DFT results

Crystal  Space group  Method  Result
Br₃CsH₂  C2/c, monoclinic  r²SCAN+SOC  spin splitting ΔE_VB 0.00 meV; linear-in-k valence-band spin-splitting parameter 0.00 eV Å; spin splitting of the conduction band 0.00 meV; spin-splitting coefficient α for conduction electrons 0.00 eV Å
BeCeN₄Sc₂  Cmcm, orthorhombic  r2SCAN  splitting of the top two valence bands 0.33 eV